Computed values

r2SCAN+rVV10 predicts that a random alloy of Mo0.875Cr0.125Te2 (P63/mmc) has a ⟨dNN(Mo–Te)⟩ of 2.72 Å and a ⟨dNN(Cr–Te)⟩ of 2.68 Å. r2SCAN+rVV10 predicts that a random solid solution of W0.111Mo0.889Se2 (P63/mmc) has a ⟨dNN(Mo–Se)⟩ of 2.53 Å and a ⟨dNN(W–Se)⟩ of 2.53 Å. r²SCAN gives a random solid solution of AgGa0.25Al0.75Se2 (I-42d) a ⟨dNN(Al–Se)⟩ of 2.40 Å and a ⟨dNN(Ga–Se)⟩ of 2.42 Å. r²SCAN predicts that a random alloy of TiIr1.5Zn1.5 (Pm-3m) has a ⟨dNN(Ti–Ir)⟩ of 2.69 Å, a ⟨dNN(Ti–Zn)⟩ of 2.78 Å, a ⟨dNN(Ir–Ir)⟩ of 2.77 Å, a ⟨dNN(Ir–Zn)⟩ of 2.70 Å and a ⟨dNN(Zn–Zn)⟩ of 2.73 Å. r²SCAN gives a random solid solution of Cu0.25Mg0.75WO4 (P2/c) a ⟨dNN(Mg–O)⟩ of 2.10 Å and a ⟨dNN(Cu–O)⟩ of 2.08 Å. r²SCAN gives a random alloy of Y0.5Bi0.5VO4 (I41/amd) a ⟨dNN(Y–O)⟩ of 2.38 Å and a ⟨dNN(Bi–O)⟩ of 2.43 Å. r²SCAN predicts that a random solid solution of MnMg0.5Al0.5Ge (P4/nmm) has a ⟨dNN(Mn–Al)⟩ of 2.77 Å, a ⟨dNN(Mn–Mg)⟩ of 2.91 Å, a ⟨dNN(Al–Ge)⟩ of 2.79 Å and a ⟨dNN(Mg–Ge)⟩ of 2.82 Å. r²SCAN predicts that a random solid solution of AgAl0.1Ga0.9O2 (R-3m) has a ⟨dNN(Ga–O)⟩ of 1.99 Å and a ⟨dNN(Al–O)⟩ of 1.93 Å. r²SCAN predicts that a random solid solution of Ir0.25Pd0.75F4 (Fdd2) has a ⟨dNN(Pd–F)⟩ of 1.95 Å and a ⟨dNN(Ir–F)⟩ of 1.93 Å. r2SCAN+rVV10 predicts that a random solid solution of AgInS0.75Se1.25 (I-42d) has a ⟨dNN(Ag–Se)⟩ of 2.65 Å, a ⟨dNN(Ag–S)⟩ of 2.53 Å, a ⟨dNN(In–Se)⟩ of 2.59 Å and a ⟨dNN(In–S)⟩ of 2.49 Å. r²SCAN predicts that a random solid solution of IrSb0.75As2.25 (Im-3) has a ⟨dNN(Ir–As)⟩ of 2.48 Å, a ⟨dNN(Ir–Sb)⟩ of 2.57 Å, a ⟨dNN(As–As)⟩ of 2.59 Å, a ⟨dNN(As–Sb)⟩ of 2.68 Å and a ⟨dNN(Sb–Sb)⟩ of 2.77 Å. r²SCAN predicts that a random solid solution of Cr0.75V2.25S4 (C2/m) has a ⟨dNN(V–S)⟩ of 2.45 Å and a ⟨dNN(Cr–S)⟩ of 2.42 Å. r2SCAN+rVV10 predicts that a random solid solution of In0.5Ge0.5Te (Fm-3m) has a ⟨dNN(Ge–Te)⟩ of 3.01 Å and a ⟨dNN(In–Te)⟩ of 3.08 Å. r²SCAN gives a random solid solution of Ga1.792In0.208O3 (R-3c) a ⟨dNN(In–O)⟩ of 2.14 Å and a ⟨dNN(Ga–O)⟩ of 2.01 Å. r²SCAN gives a random solid solution of Ag2.25Cu0.75AsS4 (Pmn21) a ⟨dNN(Cu–S)⟩ of 2.32 Å and a ⟨dNN(Ag–S)⟩ of 2.55 Å. r²SCAN gives a random solid solution of Ag0.367Pt0.633S (P42/mmc) a ⟨dNN(Pt–S)⟩ of 2.33 Å and a ⟨dNN(Ag–S)⟩ of 2.48 Å. r²SCAN gives a random solid solution of Zr5Si1.5Ir1.5 (P63/mcm) a ⟨dNN(Zr–Si)⟩ of 2.87 Å, a ⟨dNN(Zr–Ir)⟩ of 2.87 Å, a ⟨dNN(Si–Si)⟩ of 3.36 Å, a ⟨dNN(Si–Ir)⟩ of 3.36 Å and a ⟨dNN(Ir–Ir)⟩ of 3.12 Å. r2SCAN+U predicts that a random alloy of YV0.25Co0.75O3 (Pnma) has a ⟨dNN(V–O)⟩ of 1.95 Å and a ⟨dNN(Co–O)⟩ of 1.98 Å. r2SCAN+rVV10 predicts that a random solid solution of GeSe0.5S0.5 (Pnma) has a ⟨dNN(Ge–S)⟩ of 2.43 Å and a ⟨dNN(Ge–Se)⟩ of 2.55 Å. r2SCAN+rVV10 predicts that a random solid solution of W0.639Mo0.361Se2 (P63/mmc) has a ⟨dNN(Mo–Se)⟩ of 2.53 Å and a ⟨dNN(W–Se)⟩ of 2.53 Å. r2SCAN+rVV10 gives a random alloy of TiTe0.485S1.515 (P-3m1) a ⟨dNN(Ti–Te)⟩ of 2.77 Å and a ⟨dNN(Ti–S)⟩ of 2.42 Å. r²SCAN gives a random solid solution of Tc0.367Si0.633C (F-43m) a ⟨dNN(Si–C)⟩ of 1.89 Å and a ⟨dNN(Tc–C)⟩ of 2.04 Å. r²SCAN predicts that a random alloy of B0.938Fe0.062As (F-43m) has a ⟨dNN(B–As)⟩ of 2.08 Å and a ⟨dNN(Fe–As)⟩ of 2.26 Å. r²SCAN gives a random solid solution of Ba3Ta1.25Nb3.75O15 (P4/mbm) a ⟨dNN(Ta–O)⟩ of 1.99 Å and a ⟨dNN(Nb–O)⟩ of 2.00 Å.